{"formula": "wet-etch step in which HF in water breaks the Si-C bond of the SiC or SiCO model cluster Si(CH2SiH3)2(OH)-CH2SiH3", "case": "3 more waters included explicitly, 1 mol dm⁻³ etchant, proceeds dissociatively", "xc": "ωB97M-V/C-PCM//B3LYP-D4", "remark": "this method missed its lab check; no saddle was found, so a constrained structure stands in for it", "G(TS3) − G(separated reactants) at 25 °C for forming the Si–F bond with 3 H transfers [kJ mol⁻¹]": 134.2}
{"formula": "aqueous-phase H3PO4 attack that cleaves the Sn–O bond of the Sn-silicate model cluster Sn(OH)3-OSi(OH)3", "case": "1 M etchant, 3 more waters treated explicitly, bond from the metal to the incoming group forms first", "xc": "r2SCAN-D4/SMD//B3LYP-D4", "remark": "this method missed its lab check; the vibrations don't confirm a saddle; includes the metal's uptake of water; the metal may hold too few waters; forms with a further bridge, which can be much lower, were left out", "Gibbs energy ΔG of the Sn–O bond-breaking transition state TS3 at 25 °C referenced to infinitely separated reactants [kJ mol⁻¹]": -27.3}
{"formula": "the aqueous cleavage of the B-N bond of B(NH2)(OH)-NHB(NH2)2 (a cluster model of boron nitride) by HF with H3O⁺", "case": "3 further explicit waters, etchant at 1 mol/L, its parts already together, associative path", "xc": "LC-ωPBE-D3(BJ)/SMD//B3LYP-D4", "remark": "this method missed its lab check; no saddle was found, so a constrained structure stands in for it", "Gibbs energy ΔG of the B–N bond-breaking transition state TS3 at 25 °C referenced to infinitely separated reactants [kJ mol⁻¹]": -9.3}
{"formula": "aqueous-phase Si–N bond cleavage by H2O, aided by F⁻, in the SiN_x model cluster Si(NH2)3-NHSiH3", "case": "associative pathway, 3 additional explicit waters, etchant concentration 1 mol/L", "xc": "ωB97M-V/SMD//B3LYP-D4", "remark": "this method missed its lab check; in ωB97M-V/SMD it lies below a neighboring minimum, so is no barrier from that side", "Gibbs free energy of TS3 (H transfer) relative to the separated reactants at 25 °C [kJ mol⁻¹]": 48.6, "ΔG‡ of TS4 (Si–N bond scission) measured from the separated reactants at 25 °C [kJ mol⁻¹]": 44.2}
{"formula": "silicon nitride wet-etch step in which aqueous H3O⁺ breaks the Si-N bond of the model cluster Si(NH2)2F-N(SiH3)2 by acid hydrolysis", "case": "associative pathway, 3 additional explicit waters, etchant concentration 1 mol/L", "xc": "PBE0-D3(BJ)/SMD//B3LYP-D4", "remark": "this method missed its lab check; in ωB97M-V/SMD it lies below a neighboring minimum, so is no barrier from that side", "Gibbs free energy change at 25 °C from the separated reactants to the third transition state (2 H transfers) [kJ mol⁻¹]": -9.8}
{"formula": "Ge-O hydrolysis step in acidic wet etching of GeO2 (modeled by the Ge(OH)2F-OGe(OH)3 cluster) with aqueous H3O⁺", "case": "associative pathway, 3 additional explicit waters, etchant concentration 1 mol/L", "xc": "PBE0-D3(BJ)/SMD//B3LYP-D4", "remark": "this method missed its lab check; in ωB97M-V/SMD it lies below a neighboring minimum, so is no barrier from that side; probably too high, as the hydronium must stay beside the bond", "Gibbs free energy of TS3 (H transfer) relative to the separated reactants at 25 °C [kJ mol⁻¹]": 33.5}
{"formula": "Si-N cleavage reaction in the SiN_x wet etch by aqueous H2SO4 (model cluster SiF3-NHSiH3)", "case": "1 M pre-complexed etchant, +3 explicit H2O, associative route", "xc": "PBE0-D3(BJ)/SMD//B3LYP-D4", "remark": "this method missed its lab check; no saddle was found, so a constrained structure stands in for it", "Gibbs energy ΔG of the Si–N bond-breaking transition state TS3 at 25 °C referenced to infinitely separated reactants [kJ mol⁻¹]": 30.6}
{"formula": "splitting of ZrF3-OZr(OH)3 (ZrO2 model cluster) at the Zr–O bond by H2O2 (its O–O bond remaining unbroken) under aqueous conditions", "case": "1 M etchant, 3 more waters treated explicitly, bond from the metal to the incoming group forms first", "xc": "LC-ωPBE-D3(BJ)/SMD//B3LYP-D4", "remark": "this method missed its lab check; in ωB97M-V/SMD it lies below a neighboring minimum, so is no barrier from that side; includes the metal's uptake of water; the metal may hold too few waters; forms with a further bridge, which can be much lower, were left out", "G_rel of TS3 (Zr–O formation + H transfer, 25 °C, zero at isolated reactants) [kJ mol⁻¹]": -93.7}
{"formula": "Si–C acid hydrolysis by H3O⁺(aq) in SiC or SiCO modeled as a Si(OH)3-CH(SiH3)2 cluster", "case": "3 more waters included explicitly, 1 mol dm⁻³ etchant, proceeds dissociatively", "xc": "PBE0-D3(BJ)/SMD//B3LYP-D4", "remark": "this method missed its lab check; no saddle was found, so a constrained structure stands in for it; probably too high, as the hydronium must stay beside the bond", "TS3 free energy referenced to the free reactants (Si-O bond making, 25 °C) [kJ mol⁻¹]": 130.9}
{"formula": "Si-O bond breaking by HF(aq) in SiO2 modeled as a SiF3-OSi(OSiH3)3 cluster", "case": "associative pathway, 3 additional explicit waters, etchant concentration 1 mol/L", "xc": "LC-ωPBE-D3(BJ)/SMD//B3LYP-D4", "remark": "this method missed its lab check; in ωB97M-V/SMD it lies below a neighboring minimum, so is no barrier from that side", "Gibbs free energy of TS3 (H transfer) relative to the separated reactants at 25 °C [kJ mol⁻¹]": -1.0}
{"formula": "the aqueous cleavage of the Si-N bond of Si(NH2)2(OH)-NHSiH3 (a cluster model of silicon nitride) by NH3", "case": "3 further explicit waters, etchant at 1 mol/L, associative path", "xc": "ωB97M-V/SMD//B3LYP-D4", "remark": "this method missed its lab check; in ωB97M-V/SMD it lies below a neighboring minimum, so is no barrier from that side", "Gibbs free energy of TS3 (H transfer) relative to the separated reactants at 25 °C [kJ mol⁻¹]": 85.3}
{"formula": "the aqueous cleavage of the Si-Si bond of SiH2F-SiH3 (a cluster model of silicon) by OH⁻", "case": "3 further explicit waters, etchant at 1 mol/L, associative path", "xc": "r2SCAN-D4/SMD//B3LYP-D4", "remark": "this method missed its lab check; in ωB97M-V/SMD it lies below a neighboring minimum, so is no barrier from that side", "Gibbs free energy of TS3 (H transfer) relative to the separated reactants at 25 °C [kJ mol⁻¹]": -15.4}
{"formula": "OH⁻-mediated Si–N bond breaking in the Si(NHSiH3)(NH2)2-NHSiH3 cluster model of silicon nitride in water", "case": "associative pathway, 3 additional explicit waters, etchant concentration 1 mol/L", "xc": "ωB97M-V/C-PCM//B3LYP-D4", "remark": "this method missed its lab check; in ωB97M-V/SMD it lies below a neighboring minimum, so is no barrier from that side", "Gibbs energy ΔG of the Si–N bond-breaking transition state TS3 at 25 °C referenced to infinitely separated reactants [kJ mol⁻¹]": 54.3}
{"formula": "Ga-P bond breaking by HF(aq) in GaP modeled as a Ga(OH)2(H2O)-PH2 cluster", "case": "1 M etchant, 2 more waters treated explicitly, bond from the metal to the incoming group forms first", "xc": "DLPNO-CCSD(T)/CBS//B3LYP-D4 plus ωB97M-V/SMD solvation", "remark": "this method missed its lab check; in ωB97M-V/SMD it lies below a neighboring minimum, so is no barrier from that side; includes the metal's uptake of water; the metal may hold too few waters", "Gibbs energy ΔG of the Ga–P bond-breaking transition state TS3 at 25 °C referenced to infinitely separated reactants [kJ mol⁻¹]": -6.5}
{"formula": "the aqueous cleavage of the Si-O bond of Si(OSiH3)2(CH3)-OSiH3 (a cluster model of a low-k organosilicate) by HF with acetic acid", "case": "3 further explicit waters, etchant at 1 mol/L, its parts already together, associative path", "xc": "r2SCAN-D4/SMD//B3LYP-D4", "remark": "this method missed its lab check; in ωB97M-V/SMD it lies below a neighboring minimum, so is no barrier from that side", "Gibbs energy ΔG of the Si–O bond-breaking transition state TS3 at 25 °C referenced to infinitely separated reactants [kJ mol⁻¹]": 52.1}
{"formula": "HF/H3PO4-induced Si–O scission in Si(OH)2F-OSiH3 (a cluster mimicking SiO2) in aqueous medium", "case": "1 M pre-complexed etchant, +3 explicit H2O, associative route", "xc": "ωB97M-V/SMD//B3LYP-D4", "remark": "this method missed its lab check; in ωB97M-V/SMD it lies below a neighboring minimum, so is no barrier from that side", "Gibbs energy ΔG of the Si–O bond-breaking transition state TS3 at 25 °C referenced to infinitely separated reactants [kJ mol⁻¹]": 29.8}
{"formula": "the aqueous cleavage of the Zr-O bond of Zr(OH)2F-OZr(OH)3 (a cluster model of ZrO2) by HF with H3O⁺", "case": "3 further explicit waters, etchant at 1 mol/L, its parts already together, a path on which the metal first binds the new group", "xc": "r2SCAN-D4/SMD//B3LYP-D4", "remark": "this method missed its lab check; in ωB97M-V/SMD it lies below a neighboring minimum, so is no barrier from that side; includes the metal's uptake of water; the metal may hold too few waters; forms with a further bridge, which can be much lower, were left out", "Gibbs free energy change at 25 °C from the separated reactants to the third transition state (2 H transfers) [kJ mol⁻¹]": -122.2}
{"formula": "the aqueous cleavage of the Si-O bond of SiF3-OSi(OH)3 (a cluster model of SiO2) by H3PO4", "case": "3 further explicit waters, etchant at 1 mol/L, associative path", "xc": "PBE0-D3(BJ)/SMD//B3LYP-D4", "remark": "this method missed its lab check; in ωB97M-V/SMD it lies below a neighboring minimum, so is no barrier from that side", "Gibbs free energy of TS3 (H transfer) relative to the separated reactants at 25 °C [kJ mol⁻¹]": 20.1}
{"formula": "the aqueous cleavage of the Ge-H bond of GeH(SiH3)F-H (a cluster model of SiGe) by OH⁻", "case": "3 further explicit waters, etchant at 1 mol/L, associative path", "xc": "LC-ωPBE-D3(BJ)/SMD//B3LYP-D4", "remark": "this method missed its lab check; in ωB97M-V/SMD it lies below a neighboring minimum, so is no barrier from that side", "Gibbs free energy of TS3 (H transfer) relative to the separated reactants at 25 °C [kJ mol⁻¹]": 94.8}
{"formula": "the aqueous cleavage of the Si-N bond of Si(NH2)F2-NHSiH3 (a cluster model of silicon nitride) by HF2⁻", "case": "3 further explicit waters, etchant at 1 mol/L, associative path", "xc": "ωB97M-V/C-PCM//B3LYP-D4", "remark": "this method missed its lab check; no saddle was found, so a constrained structure stands in for it", "Gibbs energy ΔG of the Si–N bond-breaking transition state TS3 at 25 °C referenced to infinitely separated reactants [kJ mol⁻¹]": 25.8}
{"formula": "Si-O hydrolysis step in acidic wet etching of SiO2 (modeled by the Si(OH)F2-OSiH3 cluster) with aqueous H3O⁺", "case": "associative pathway, 3 additional explicit waters, etchant concentration 1 mol/L", "xc": "r2SCAN-D4/SMD//B3LYP-D4", "remark": "this method missed its lab check; in ωB97M-V/SMD it lies below a neighboring minimum, so is no barrier from that side; probably too high, as the hydronium must stay beside the bond", "Gibbs free energy of TS3 (H transfer) relative to the separated reactants at 25 °C [kJ mol⁻¹]": 63.2}
{"formula": "the aqueous cleavage of the Si-O bond of Si(OH)3-OSiH3 (a cluster model of SiO2) by HF with HCl", "case": "3 further explicit waters, etchant at 1 mol/L, its parts already together, associative path", "xc": "r2SCAN-D4/SMD//B3LYP-D4", "remark": "this method missed its lab check; in ωB97M-V/SMD it lies below a neighboring minimum, so is no barrier from that side", "Gibbs energy ΔG of the Si–O bond-breaking transition state TS3 at 25 °C referenced to infinitely separated reactants [kJ mol⁻¹]": 32.9}
{"formula": "Ge–Ge bond scission in GeH2(GeH3)-GeH3 (Ge cluster model) by aqueous HF2⁻ in the presence of NH4⁺", "case": "reactants plus 3 explicit H2O, preformed etchant complex conc. 1 M, direct non-adduct route", "xc": "PBE0-D3(BJ)/SMD//B3LYP-D4", "remark": "this method missed its lab check; in ωB97M-V/SMD it lies below a neighboring minimum, so is no barrier from that side", "Gibbs free energy of TS3 (H transfer) relative to the separated reactants at 25 °C [kJ mol⁻¹]": 152.7}
{"formula": "hydrolysis of the Si–Ge bond in the SiGe cluster model Si(GeH3)F2-GeH3 by H2O in aqueous solution", "case": "3 additional explicit water molecules, pure water, associative mechanism", "xc": "ωB97M-V/C-PCM//B3LYP-D4", "remark": "this method missed its lab check; in ωB97M-V/SMD it lies below a neighboring minimum, so is no barrier from that side", "Gibbs free energy change at 25 °C from the separated reactants to the third transition state (2 H transfers) [kJ mol⁻¹]": 50.9}